Simulation summary

Q: What does rev-vdW-DF2//r²SCAN+rVV10 give for the reaction O-[C3H9Si]* + HfCpCl3 → O-Hf(C5H5)Cl2* + [C3H9Si]Cl (HfCpCl3 = trichloro(cyclopentadienyl)hafnium) at a full inhibitor layer of (dimethylamino)trimethylsilane (bound by SiMe3(NMe2) + H* → SiC3H9* + C2H7N; 2.5 per nm²) on amorphous HfO2 with 6.7 OH per nm² (1.19 nm² cell) (remark: not checked against measurements; from a constrained structure, not a true saddle; one patch of a glass that a learned potential made; the products lie above the transition state)?
A: The ΔE‡ relative to the separated reactants is 0.26 eV.